Crystal	Symmetry	System	Method	Result
Ta-Al compound TaAl₇	Fm-3m, No. 225	-	DFT-r2SCAN	cell parameter a 7.995 angstrom
cotunnite (PbCl₂)	-	(110) surface plane, 3.6 Å slab	DFT (LDA)	electron affinity χ 3.7 eV